Calculated properties

amorphous InGaZnO4 cooled from the melt at 270 K/ps, O atom (bonded to 1 In and 2 Ga; 1.90 Å from the defect) at an O vacancy holding one H (charge +1; as H on metal; the missing O was bonded to 2 In and 1 Ga; nearest metals Ga at 1.5 Å, In at 2.2 Å, In at 2.7 Å, Ga at 3.5 Å and Ga at 3.6 Å) | HSE06 on r²SCAN geometries (remark: such values missed their lab check; a learned potential made the glass) | quadrupole coupling C_Q of ¹⁷O 5.58 MHz